With HISS, we obtain for tetragonal RhHf2Mg (P4mm, no. 99) (at 6 gigapascals) (remark: without LO-TO splitting) an ω_max(Γ) of 314 cm⁻¹.
Calculations on LiNbO3-type ZnGeO3 (R3c, no. 161) (ε_[11-20] = +1%, uniaxial) with DFT-PBEsol yield a static dielectric constant κ of 19.
With DFT-HSE06, we obtain for trigonal Sn2LaBaGe2 (P-3m1, no. 164) a computed band gap Eg of 0.0 eV.
Calculations on tetragonal ordered Cs0.5Na0.5MgAs (P4mm, no. 99) with DFT-PBEsol (remark: doubtful) yield a static dielectric constant κ of 14.
With AM05, we obtain for K2TlPO4 (Imm2) (remark: doubtful) a conduction-band effective mass of 1.11 m_0.
Calculations on triclinic AlPS2TeSe (P1, no. 1) with DFT-PBEsol (remark: without LO-TO splitting) yield an ω_max(Γ) of 501 cm⁻¹.
With PET-OMAD-S (machine-learned potential), we obtain for trigonal In2Pd2Sc (P-3m1, no. 164) a polycrystalline shear modulus in the Voigt-Reuss-Hill approximation of 42.14 GPa, an E_VRH of 111.2 GPa, an elastic stiffness coefficient c11 of 151.3 GPa, an elastic stiffness coefficient c12 of 76.75 GPa, an elastic stiffness coefficient c13 of 64.58 GPa and an elastic stiffness coefficient c33 of 221.8 GPa.
With MACE-MPA-0 (machine-learned potential), we obtain for Ba2MoCuN (P4/mmm) a bulk modulus B0 of 45 GPa.
Calculations on trigonal Hg2PdY3 (P-3m1, no. 164) with DFT-HSE06 yield a computed band gap Eg of 0.0 eV.
Calculations on orthorhombic Cu2AgPS4 (Pmn21, no. 31) (ε_[010] = +2.4%, uniaxial) with DFT-r2SCAN yield an E_strained − E_unstrained of 2.413 meV/atom and a uniaxial tensile stress (negative in compression) of 1.760 GPa.
Calculations on Pb8S3SeTe4 (R-3m) with DFT-r2SCAN yield an enthalpy of formation of -0.6 eV atom⁻¹.
With HSE06+D3(BJ), we obtain for trigonal SnTaSSe3 (P3m1, no. 156) a DOS near EF (about ±0.2 eV) of 0.285 states/eV per atom, a polycrystalline shear modulus in the Voigt-Reuss-Hill approximation of 30.73 GPa, an E_VRH of 76.16 GPa, an elastic stiffness coefficient c11 of 143.6 GPa, an elastic stiffness coefficient c12 of 38.83 GPa and an elastic stiffness coefficient c13 of 16.24 GPa.
With PET-MAD-S 1.6 (machine-learned potential), we obtain for SrPdF6 (Fm-3m) (+3% biaxial strain in the (001) plane, other dimensions held) a minimum optical phonon frequency ω_min at the Γ point (imaginary modes negative) of -67.68 cm⁻¹.
Calculations on tetragonal ordered K3Au2Br0.5Cl0.5 (I4/mmm, no. 139) with DFT-r2SCAN (remark: without LO-TO splitting) yield an ω_max(Γ) of 152 cm⁻¹.
Calculations on tetragonal SnZn2Te4 (I-4, no. 82) with DFT-r2SCAN yield a mean atomic volume of 32 Å³/atom.
Calculations on rhombohedral WSTe (R3m, no. 160) ((0001) biaxial strain, ε∥ = +2%, ε⊥ = 0) with HISS yield a computed direct band gap of 1.809 eV.